Simulation summary

Within PBE+D3(BJ), InSbSeTe₂ (space group R3m, No. 160) is found to have a lattice constant a of 4.189 Å, a lattice constant c of 28.73 Å, a density of 6.513 g/cm³, a mean distance to the nearest neighbour of 2.929 Å and a mean spacing of the layers of 9.578 Å.

MgAg₂ (space group C2/m, No. 12) was studied in DFT (PBE), where its lattice constant a equals 12.44 Å, its lattice constant b equals 3.067 Å, its lattice constant c equals 5.912 Å, its density equals 7.224 g/cm³, its mean distance to the nearest neighbour equals 2.883 Å and its β of the conventional cell equals 102.0 °.

An ultrathin sheet of molybdenum disulfide was studied in DFT (r2SCAN), where its lattice constant a equals 3.183 Å and its height between the outermost atoms equals 3.106 Å.

Within DFT (PBEsol), Ge substituting for In (site 2 of 2) in InB2N3 (space group P3m1) (1 in 8) is found to have a lattice constant a of 2.819 Å, a lattice constant c of 14.88 Å, a mean distance from the doped site to its 4 nearest neighbours of 1.989 Å and a change in volume per atom of -1.391 %.

A substitutional boron impurity at the silicon site in β-silicon nitride (1 in 12) was studied in DFT (PBE), where its lattice constant a equals 7.605 Å, its lattice constant c equals 2.898 Å, its mean distance from the doped site to its 4 nearest neighbours equals 1.616 Å and its change in volume per atom equals -2.449 %.

Within PBE+D3(BJ), a substitutional lead impurity at the bismuth site in BiSbSTe₂ (space group R3m, No. 160) (14.3% Pb) is found to have a lattice constant a of 4.191 Å, a lattice constant c of 29.18 Å, a mean distance from the doped site to its 3 nearest neighbours of 2.874 Å and a change in volume per atom of 0.188 %.

Within DFT-LDA, ordered CdS₀.₂Te₀.₈ (space group R3m, No. 160) is found to have a lattice constant a of 4.453 Å and a lattice constant c of 54.51 Å.

Au substituting for Ni (site 1 of 2) in CoNi3Si8 (space group Cmmm) (1 in 6) was studied in DFT (PBEsol), where its lattice constant a equals 7.654 Å, its lattice constant b equals 10.97 Å, its lattice constant c equals 3.825 Å, its mean distance from the doped site to its 8 nearest neighbours equals 2.491 Å and its change in volume per atom equals 4.689 %.